DFT results

Within the study of a defect (r2SCAN, against HSE06's band edges, with one trapped carrier's self-interaction removed), zinc-site lithium (LiZn) in tetragonal I1 P1 Zn2 [#122] is found to have a dopant E_form (mid-gap Fermi level) of 1.14 eV.
Within the study of a defect (r2SCAN+rVV10, against HSE06's band edges, with one trapped carrier's self-interaction removed), magnesium-site lithium (LiMg) in orthorhombic Cd1 Mg2 Te3 [#58] is found to have a dopant E_form (mid-gap Fermi level) of 0.14 eV.
B on C's site in Dy(CN2)F [Cmcm] was studied in the study of a defect (r2SCAN, against HSE06's band edges, with one trapped carrier's self-interaction removed), where its dopant E_form (mid-gap Fermi level) equals 1.56 eV.
Boron-site beryllium (BeB) in rhombohedral B2 In1 O6 Y1 [#148] was studied in the study of a defect (r2SCAN, against HSE06's band edges, with one trapped carrier's self-interaction removed), where its dopant E_form (mid-gap Fermi level) equals 0.77 eV.
Magnesium-site lithium (LiMg) in tetragonal B2 Mg3 N4 [#134] was studied in the study of a defect (r2SCAN, against HSE06's band edges, with one trapped carrier's self-interaction removed), where its dopant E_form (mid-gap Fermi level) equals 1.47 eV.
Within the study of a defect (r2SCAN, against HSE06's band edges, with one trapped carrier's self-interaction removed), lanthanum-site calcium (CaLa) in rhombohedral La6 O12 Te1 [#148] is found to have a dopant E_form (mid-gap Fermi level) of 0.38 eV.
Within the study of a defect (r2SCAN, against HSE06's band edges), calcium-site sodium (NaCa) in tetragonal Ba4 Ca4 F19 H5 Sr4 [#111] is found to have a dopant E_form (mid-gap Fermi level) of 1.50 eV.
Within the study of a defect (r2SCAN, against HSE06's band edges), silicon-site boron (BSi) in triclinic Al3 As1 Ca12 Ga8 N36 Si12 [#1] is found to have a dopant E_form (mid-gap Fermi level) of 0.34 eV.
Within the study of a defect (r2SCAN, against HSE06's band edges), aluminum-site beryllium (BeAl) in orthorhombic Al7 N8 Y1 [#26] is found to have a dopant E_form (mid-gap Fermi level) of 1.03 eV.
Titanium-site aluminum (AlTi) in monoclinic Ti3O5(OH)2 (trititanic acid) [#8] was studied in the study of a defect (r2SCAN+rVV10, against HSE06's band edges, with one trapped carrier's self-interaction removed), where its dopant E_form (mid-gap Fermi level) equals 0.56 eV.
Arsenic-site germanium (GeAs) in monoclinic As1 La1 N2 [#14] was studied in the study of a defect (r2SCAN, against HSE06's band edges, with one trapped carrier's self-interaction removed), where its dopant E_form (mid-gap Fermi level) equals 0.68 eV.
Within the study of a defect (r2SCAN, against HSE06's band edges), silicon-site boron (BSi) in monoclinic Ge1 N8 Si5 Sr1 [#8] is found to have a dopant E_form (mid-gap Fermi level) of 0.48 eV.
Aluminum-site beryllium (BeAl) in monoclinic Al1 Cs1 Te2 [#15] was studied in the study of a defect (r2SCAN+rVV10, against HSE06's band edges, with one trapped carrier's self-interaction removed), where its dopant E_form (mid-gap Fermi level) equals -0.08 eV.
B on Si's site in BaSiN2 [Cmce] was studied in the study of a defect (r2SCAN, against HSE06's band edges), where its dopant E_form (mid-gap Fermi level) equals 1.56 eV.
Strontium-site sodium (NaSr) in triclinic Bi4 Hf1 O24 Pb1 Sr10 [#2] was studied in the study of a defect (r2SCAN, against HSE06's band edges), where its dopant E_form (mid-gap Fermi level) equals 1.06 eV.
Tin-site indium (InSn) in rhombohedral Mg1 O6 Sn2 W1 [#146] was studied in the study of a defect (r2SCAN+rVV10, against HSE06's band edges, with one trapped carrier's self-interaction removed), where its dopant E_form (mid-gap Fermi level) equals 0.55 eV.
Within the study of a defect (r2SCAN, against HSE06's band edges), antimony-site tin (SnSb) in orthorhombic O5 Sb2 Si1 [#36] is found to have a dopant E_form (mid-gap Fermi level) of 0.95 eV.
Li on Zn's site in K2MgZn5O7 [Pmn21] was studied in the study of a defect (r2SCAN, against HSE06's band edges, with one trapped carrier's self-interaction removed), where its dopant E_form (mid-gap Fermi level) equals 0.06 eV.
Within the study of a defect (r2SCAN, against HSE06's band edges, with one trapped carrier's self-interaction removed), K on Ba's site in Ba3W2O9 [R-3c] is found to have a dopant E_form (mid-gap Fermi level) of 0.18 eV.
Within the study of a defect (r2SCAN+rVV10, against HSE06's band edges, with one trapped carrier's self-interaction removed), magnesium-site lithium (LiMg) in orthorhombic Mg2 Te3 Zn1 [#58] is found to have a dopant E_form (mid-gap Fermi level) of 0.02 eV.
Antimony-site tin (SnSb) in monoclinic K1 Na1 S4 Sb2 [#5] was studied in the study of a defect (r2SCAN+rVV10, against HSE06's band edges, with one trapped carrier's self-interaction removed), where its dopant E_form (mid-gap Fermi level) equals 0.17 eV.
Ga on Ge's site in Sr3Y2Ge3O12 [Ia-3d] was studied in the study of a defect (r2SCAN, against HSE06's band edges, with one trapped carrier's self-interaction removed), where its dopant E_form (mid-gap Fermi level) equals 0.33 eV.
Within the study of a defect (r2SCAN, against HSE06's band edges), sulfur-site phosphorus (PS) in triclinic Cu1 Ga1 S3 Se1 Sn1 [#1] is found to have a dopant E_form (mid-gap Fermi level) of 1.27 eV.
Within the study of a defect (r2SCAN, against HSE06's band edges), strontium-site sodium (NaSr) in K2NiF4-type strontium orthotitanate is found to have a dopant E_form (mid-gap Fermi level) of 0.51 eV.
Within the study of a defect (r2SCAN, against HSE06's band edges), vanadium-site silicon (Si_V) in cubic Cs1 N2 V1 [#227] is found to have a dopant E_form (mid-gap Fermi level) of 0.41 eV.
B on Si's site in BaGeSi5N8 [Pmn21] was studied in the study of a defect (r2SCAN, against HSE06's band edges), where its dopant E_form (mid-gap Fermi level) equals 0.48 eV.